Calculated properties

[PBEsol] MgO in Fm-3m, (001) surface, 16.8 Å film: EA = 1.52 eV; vs experiment: MgO (Fm-3m): electron affinity 1 eV
[PBE] Lu2Si2O7 in C2/m, (110) surface, 15.9 Å film: EA = 2.44 eV
[LDA] rhombohedral MoS2, two-dimensional crystal, 3 layers (remark: doubtful): EA = 4.26 eV; vs experiment: MoS2 (P63/mmc): electron affinity 4 eV
[PBE0@PBE] LiBiCl2Br2 in Cmmm, sheet, 1 layer: EA = 3.06 eV
[r2SCAN] (100) tetragonal TiSrO3 surface in I4/mcm, #140, 5.6 Å film: EA = 2.24 eV; vs experiment: TiSrO3 (Pm-3m): electron affinity 3.9 eV
[r2SCAN] (11-20) LaLi3CSe surface in P3m1, #156, 10.1 Å film: EA = 1.69 eV
[LDA] PtSeTe in P3m1, (11-20) surface, 3.9 Å film: EA = 4.45 eV
[PBE] (11-20) AlInBAs3 surface in P3m1, #156, 7.9 Å film: EA = 4.22 eV
[PBE] (11-20) InBP2 surface in R3m, #160, 3.7 Å film: EA = 4.19 eV
[PBEsol] (10-10) hexagonal GaInO3 surface, 11.5 Å film: EA = 4.99 eV
[PBE+D3(BJ)] rhombohedral Bi2Se3 in R-3m, #166, two-dimensional crystal, 1 layer: EA = 5.00 eV
[r2SCAN] ordered InSbTe0.5Se2.5, two-dimensional crystal (remark: doubtful): EA = 5.07 eV
[PBE] (110) chalcopyrite InCuSe2 surface, 6.1 Å film: EA = 4.44 eV; vs experiment: InCuSe2 (I-42d): electron affinity 4.58 eV
[PBEsol] (010) ordered GeS0.2Te0.8 surface in Cm, #8, 6.1 Å film: EA = 4.25 eV
[PBE+D3(BJ)] In2Al3GaSe4S2, sheet (remark: doubtful): EA = 3.84 eV
[PBEsol] (001) MgC2 surface in I4/mmm, #139, 8.4 Å film: EA = 4.40 eV
[r²SCAN+D3(BJ)] ordered W0.5Mo0.5SSe in Cm, #8, two-dimensional crystal, 2 layers (remark: doubtful): EA = 4.14 eV
[r2SCAN] chalcopyrite ZnSiP2 in I-42d, (110) surface, 5.7 Å film: EA = 5.20 eV
[rSCAN] CsCl, film with its surfaces parallel to the (001) planes, about 11 Å thick, with Tl for the outermost Cs: EA = 2.80 eV
[LDA] ordered W0.75Mo0.25S2 in Cm, #8, two-dimensional crystal, 1 layer: EA = 4.22 eV
[PBE] ordered Hf0.4Zr0.6S2, two-dimensional crystal: EA = 5.24 eV
[PBEsol+D3(BJ)] ordered Sb2Se0.5Te2.5, two-dimensional crystal: EA = 4.37 eV
[PBEsol] (11-20) AgHF2 surface in R-3m, #166, 3.7 Å film: EA = 3.95 eV
[PBE0@PBE] (11-20) Zn2PI surface in P3m1, #156, 8.1 Å film: EA = 2.76 eV
[PBE] Sb2Te3, neutral tellurium vacancy (3-fold site) in a sheet, under -2% of biaxial strain in its plane, 45-atom cell: EA = 4.12 eV
[PBEsol+D3(BJ)] ordered Mg0.5Hg0.5I2 in P2_1/m, #11, two-dimensional crystal, 2 layers: EA = 4.40 eV
[LDA] PtSnS2Se2 in P2/m, #10, two-dimensional crystal, 1 layer: EA = 5.04 eV
[HSE06@PBE] PtPdTeSeS2, two-dimensional crystal (remark: doubtful): EA = 3.67 eV
[PBE+D3] (11-20) ordered Mg0.5Cd0.5S surface in P3m1, #156, 10.2 Å film: EA = 3.79 eV
[HSE06@PBE] (11-20) AlYO3 surface in R-3c, #167, 10.6 Å film: EA = 2.11 eV
[PBE] 2H-WTe2 in P6_3/mmc, #194, two-dimensional crystal, 2 layers: EA = 3.59 eV
[LDA] (11-20) CaCN2 surface in R-3m, #166, 3.7 Å film: EA = 1.74 eV